First-principles data

Formula & Case & Functional & Remark & Result \\
\hline
amorphous InGaZnO4 with a surface OH density of 6.9 nm⁻² & band of the umbrella of CH3 bonded to C (mixed with the wag of CH2 bonded to C and N; 2 modes per cell) at the reacting site before the step O-SiH2(NEt2)* + H2O → O-SiH2(OH)* + HNEt2 (earlier: SiH2(NEt2)2 binds at O-H and loses NEt2 as HNEt2), 1.2 nm² cell & r2SCAN+rVV10 & not checked against measurements; one small patch, and a learned potential made the glass & infrared intensity per cell for polarization perpendicular to the surface 0.7 km/mol \\
amorphous SiO2 with a surface OH density of 4.1 nm⁻² & band of the Si-O stretch of O bonded to Hf and Si (mixed with the Hf-O stretch of O bonded to Hf and Si; one mode per cell) at the reacting site before the step O-H* + O-HfI3* → (O)2HfI2* + HI (earlier: HfI4 binds at O-H and loses I as HI), 1.5 nm² cell & r2SCAN+rVV10 & such values missed their lab check in r2SCAN+rVV10; one small patch, and a learned potential made the glass & harmonic frequency ω 1067 cm-1; harmonic frequency of the deuterated isotopologue (D replacing H) 1067 cm-1 \\
a-InZnO (In:Zn = 5:1) & O atom (bonded to 3 In and 1 Zn; 2.30 Å from the defect) at an O vacancy (charge +2; the missing O was bonded to 3 In and 1 Zn; nearest metals Zn at 2.1 Å, In at 2.4 Å, In at 2.5 Å, In at 2.6 Å and In at 3.1 Å) & HSE06 on r2SCAN geometries & such values missed their lab check; a learned potential made the glass & oxygen-17 quadrupolar coupling C_Q 2.59 MHz \\
H–Si(100)(2×1) with one Si–H bond per dimer atom & band of the antisymmetric B-H stretch of BH2 bonded to B (one mode per cell) at the reacting site after the step Si-H* + B2H6 → Si-B2H5* + H2, 1.2 nm² cell & r2SCAN+rVV10 & the product may have lower forms & harmonic frequency ω 2674 cm-1; ν_anh (Morse estimate) 2574 cm-1; harmonic frequency of the deuterated isotopologue (D replacing H) 2002 cm-1 \\
Ti diffusion along the Σ7 (21-30)[0001] symmetric tilt grain boundary in hcp Ru & - & r²SCAN & this method missed its lab check; may depend on the cell's width & Q = E_f + Em along [0001] (E_f = 0 if no defect must form) 2.78 eV; activation energy difference relative to bulk diffusion, along the easiest direction -2.28 eV; lowest grain-boundary diffusion activation energy relative to bulk, including the segregation energy -3.25 eV \\
Mg substituting for Al at the (211) twin boundary in θ-CuAl2 & 2.71 solute atoms per nm² & r²SCAN & may include another fault beside the boundary & minimum Mg-Cu distance 2.64 Å; minimum Mg-Al distance 2.75 Å; QTAIM (Bader) atomic charge of the Mg solute 1.60 e; additional expansion perpendicular to the boundary plane vs. the clean boundary 0.09 Å \\
fluorinated monoclinic HfO2(-111) surface (18.3 F/nm²) & surface Hf atom (bonded to 4 F and O, and to N of the adsorbate; 0.1 Å above the adsorbate-free surface's top heavy atom) beside intact adsorbed Hf(NEtMe)4, coverage 0.76 per nm² & PBEsol ΔSCF on r2SCAN+rVV10 geometries & its lab check passed, but had no case like this; the surface is metastable, as it has a lower form; a bond of the surface opens; less sure, as electrons probably drifted into a level that the hole pulls down; less sure for a transition metal in a compound & EB(Hf 4f7/2) − EB(substrate Hf 4f7/2) 0.40 eV \\
atomic N adsorbed on fluorinated hexagonal La2O3(0001), with 15.0 F per nm² & coverage 0.83 per nm² & HSE06-D3//r2SCAN+rVV10 & not checked against measurements; one of several forms of this termination; the surface is metastable, as it has a lower form; a bond of the surface opens & adsorption energy, defined as E(adsorbate/surface) − E(surface) − E(free adsorbate) -1.98 eV; energy of adsorption from half an isolated N2 molecule 2.93 eV \\
the reaction chd* → cyclo[CH2CHCHCHCHCH]* + H* on Mo(110) precovered with 2.3 (Cp) per nm² & 1.75 nm² cell, chd: 1,3-cyclohexadiene & rev-vdW-DF2 & this method missed its lab check on clean surfaces' barriers; the clean surface's cell may differ in width & ΔΔE_TS (covered − clean, each vs. gas phase) 0.43 eV \\
Hf(NH2)F2(ads) → HfF2(ads) + NH2(ads) on mixed-terminated (Hf/N) HfN(100) & - & rev-vdW-DF2 & - & length of the breaking Hf-N bond in the transition state 3.19 Å; imaginary frequency of the transition state (magnitude, rigid slab) 175 cm-1; q_Bader(ads) at the TS -0.88 e; zero-point energy correction to the forward activation energy -0.02 eV \\
a-GaZnO (Ga:Zn = 1:2) & Ga atom (neighbours O at 1.75, 1.78 and 1.80 Å; nearest metal Zn at 3.12 Å; 2.46 Å from the defect) at an O vacancy (charge +2; the missing O was bonded to 1 Ga and 2 Zn; nearest metals Zn at 2.1 Å, Zn at 2.1 Å, Ga at 2.5 Å, Zn at 2.9 Å and Zn at 3.3 Å) & r²SCAN & such values missed their lab check; a learned potential made the glass; includes a lasting rearrangement of the glass & gallium-71 quadrupolar coupling C_Q 64.6 MHz; η (EFG) 0.26 \\
oxidation of the Si–Ge bond in the SiGe cluster model SiH3-GeH3 by ClO⁻ in water & 3 further explicit waters, etchant at 1 mol/L, one-step oxidation & PBE0-D3(BJ)/SMD//B3LYP-D4 & this method missed its lab check; the change with temperature is unreliable; only the oxidant's O transfer was searched, and its Cl transfer may be much faster; ωB97M-V's barriers for Ge and SiGe are far above those from measured etch rates & log10 of the pseudo-first-order Eyring rate constant per bond in s⁻¹ at 80 °C and 1 mol/L etchant 3.4 \\
reaction Rh(acac)(cod)* → Rh(cod)* + acac* on Rh(111) precovered with 10.2 Si per nm² & 1.57 nm² cell, acac: acetylacetonate, cod: 1,5-cyclooctadiene & rev-vdW-DF2 & this method missed its lab check on clean surfaces' barriers; only an estimate, as no saddle converged; it binds differently on the clean surface; the clean surface's value is doubtful & ΔΔE_TS (covered − clean, each vs. gas phase) -1.05 eV \\
InGaZnO4 (R3m) with Re on 11.1% of the Zn sites (1.4×10²¹ cm⁻³) & crystal with Ga and Zn in separate layers, periodic array of neutral dopants, at the undoped r2SCAN lattice, site symmetry 1, no spin-orbit coupling & LAK on r2SCAN geometries & not checked against measurements; another form is close in energy, and other methods may prefer it; one dopant per cell can't show mixed charge states & number of conduction electrons per impurity atom 1 \\
LiNbO3-type lithium metatantalate & Mn_Ta center, with the pure elements as reservoirs & rev-vdW-DF2 with HSE06 band edges & not checked against measurements & energy of defect formation with the Fermi level at the gap centre 5.16 eV; equilibrium charge state for a mid-gap Fermi level -1 e \\
gaseous Mo(CO)3(CNMe) & name: tricarbonyl(methyl isocyanide)molybdenum & binary-encounter-Bethe (BEB) theory on G0W0 levels//ωB97X-D3(BJ) & not checked against measurements & maximum total ionisation cross section by electron impact 23.6 Å²; electron energy at the peak of the ionisation cross section 78 eV \\